First-principles data

HSE06 hybrid DFT run on chalcopyrite GaCuTe2 finished: net magnetic moment μ = 0.00 Bohr magnetons per atom
optB86b-vdW run on NbS2 [P-6m2, No. 187] finished: cell volume per atom = 20.8 Å^3/atom
r2SCAN meta-GGA run on InVO4 [Cmcm] finished: density ρ = 4.69 g/cc, decomposition energy (negative if stable) = -44 meV per atom, cohesive energy (E_coh) = 5.35 eV/atom [observed: InVO4 (phase not stated): density = 4.61 g/cm³ (crystalline phase)]
r2SCAN meta-GGA run on Ni2ErTb2 [C2/m, No. 12] finished: density ρ = 9.04 g/cc, decomposition energy (negative if stable) = 10 meV per atom, total density of states (TDOS) at EF = 0.71 per eV per atom
r2SCAN meta-GGA run on Ta3TiMg2O12 [Cmm2, No. 35], (010) face finished: work function = 8.02 eV
r2SCAN meta-GGA run on La3Ni2B2N3 [I4/mmm] finished: net magnetic moment μ = 0.00 Bohr magnetons per atom
VASP (PBE) run on ⅔ Cl + ⅓ As on Ge(111) at +3% strain finished: E_graft = -0.325 eV per site
RPBE harmonic vibrations run on Pt3In/Re(0001) under −1% strain at 200 °C finished: ν(M–CO) of atop CO = 416 cm-1, ν(C–O) of atop CO = 2034 cm-1
G₀W₀@r2SCAN run on InZnIO6 [P42nm, No. 102] finished: calculated Eg (G0W0) = 2.82 eV
r2SCAN meta-GGA run on chalcopyrite InAgS2 finished: net magnetic moment μ = 0.00 Bohr magnetons per atom
DFT (PBE) run on C15 Al2Ca, (331) face finished: surface energy per unit area = 0.95 J/m^2
r2SCAN meta-GGA run on Ag2Si2O5 [Pc, No. 7] finished: decomposition energy (negative if stable) = 40 meV per atom
HSE06 hybrid DFT run on layered α-AlLiO2 finished: calculated minimum direct energy gap = 8.54 eV
r2SCAN+rVV10 run on AgLiO2 [P21/c, No. 14], (110) face (remark: perhaps lowered by a distortion) finished: surface energy per unit area = 1.16 J/m^2
VASP (PBEsol with hybrid band edges) run on WS2, doped with 10^17.1 cm⁻³ Ta, grown at 600 °C with anion share 0.3 and 10^−3.5 bar of hydrogen, annealed at 425 °C (remark: hydrogen from H2 or its compound with the anion, whichever gives it the lower chemical potential) finished: common logarithm of the number of holes per cubic centimeter = 16.25, μ − μ_sat = -1.05 eV
r2SCAN meta-GGA run on NaCl-type CsBr finished: calculated minimum direct energy gap = 4.90 eV [observed: CsBr (Pm-3m): band gap = 7.3 eV]